Calculated properties

| crystal | theory | work of separation (WoS) [J m⁻²] | minimum atom–atom distance between film and substrate [Å] | Φ(Y<sub>2</sub>C) − Φ(TaN) [eV] |
|---|---|---|---|---|
| R-3m Y2C(10-14) on P-62m TaN(10-11) | r2SCAN+rVV10 | 2.33 | 2.15 | -1.21 |